Computed values

CH₂⁺ + CF₃ + 2e⁻ fragmentation channel of gas-phase CF₃CH₂ under electron impact, parent molecule: 2,2,2-trifluoroethyl radical
functional: B2GP-PLYP-D3(BJ)//ωB97X-D3(BJ)
remark: not checked against measurements
0 K thermochemical threshold energy: 14.77 eV

single gas-phase pair of neutral H and La atoms, state: lowest found, energy reference: free atoms
functional: scalar-relativistic r²SCAN
remark: not checked against measurements; r2SCAN's free La atom has a configuration that isn't the lowest in CCSD(T)
potential energy of interaction with the atoms 0.45 Å apart: 189.3 eV
potential energy of interaction with the atoms 0.5 Å apart: 145.0 eV
potential energy of interaction with the atoms 0.6 Å apart: 88.10 eV
potential energy of interaction with the atoms 0.7 Å apart: 54.42 eV
potential energy of interaction with the atoms 0.8 Å apart: 33.78 eV
potential energy of interaction with the atoms 0.9 Å apart: 20.97 eV

Σ51 (117)[1-10] symmetric tilt grain boundary in fcc Au
functional: r²SCAN
remark: this method missed its lab check
grain boundary energy: 0.342 J m⁻²
interface excess volume per area: 0.30 Å

diamond cubic Si (Fd-3m), Au on Si's site next to N on Si's site, charge -1, Cs symmetry, local vibrational mode: the highest of 2
functional: RPBE at r²SCAN's lattice
harmonic vibrational frequency (64-site supercell, single k-point): 628 cm-1

asymmetric 61.9° grain boundary (1 -5 5)/(-7 -1 1) (Σ17) in A15 Mo3Al
functional: PBEsol + Landauer transport
remark: the same calculation in r2SCAN missed its lab check on pure metals' clean boundaries; may depend on the cell's size; may not be converged
area-normalized resistance: 2.85 fΩ m²
mean electron reflection probability for incidence from the (1 -5 5) grain: 57.3 %
mean electron reflection probability for incidence from the (-7 -1 1) grain: 61.9 %
specific Landauer conductance (per unit area): 0.2089 ×10¹⁵ S/m²

amorphous indium gallium zinc oxide with an atomic ratio of In:Ga:Zn = 2:1:1, In atom (with a share of the trapped electrons; neighbours O at 2.11, 2.12 and 2.21 Å; nearest metal Zn at 2.66 Å; 4.05 Å from the defect) at interstitial H (charge -1; as a hydroxyl; nearest metals Zn at 2.5 Å, Zn at 2.6 Å, In at 2.6 Å, In at 2.8 Å and Ga at 2.8 Å)
functional: r²SCAN
remark: a learned potential made the glass; metals trap two of the electrons, and in HSE06 such forms are almost never as stable as charge +1; includes a lasting rearrangement of the glass
defect-induced increase in the s-electron population of the atom's sphere: 0.15

amorphous-phase InGaZnO₄, O atom (bonded to 1 In and 3 Zn; to 2 In, 1 Ga and 1 Zn without the defect; 1.82 Å from the defect) at interstitial H (charge -1; as a hydroxyl; nearest metals Zn at 2.2 Å, Zn at 2.3 Å, Ga at 2.4 Å, In at 2.7 Å and In at 3.0 Å)
functional: r²SCAN
remark: not checked against measurements; a learned potential made the glass; it may ionize in a larger cell; metals trap two of the electrons, and in HSE06 such forms are almost never as stable as charge +1; includes a lasting rearrangement of the glass; without the cell's charged background, about 0.2 eV higher per unit of positive charge; with the core hole its sign may differ
initial-state O 1s binding energy relative to the average for oxygen in the defect-free film: 0.10 eV
O 1s binding energy shift without final-state effects, relative to the same atom in the absence of the defect: 0.18 eV

SiO₂(101) (α-cristobalite, single SiOH: 4.9 nm⁻²), N atom (in C6H19HfN4; bonded to H, N and Hf; accepting an H bond from O) of the adsorbed product of the step O-Hf(NEtMe)3* + N2H4 → O-Hf(NEtMe)2(NHNH2)* + HNEtMe (earlier: Hf(NEtMe)4 binds at O-H and loses NEtMe as HNEtMe), at a coverage of 0.61/nm²
functional: r²SCAN ΔSCF on r²SCAN+rVV10 geometries
remark: not checked against measurements; the product may have lower forms
N 1s binding energy minus that of N bonded to 2 H and N in gaseous N₂H₄: -1.44 eV
N 1s chemical shift in the initial-state approximation, referenced to nitrogen bonded to 2 H and one N in the free N₂H₄ molecule: 0.68 eV
core-hole screening contribution to the N 1s binding energy shift with respect to N bound to 2 H and another N in gaseous N₂H₄: -2.12 eV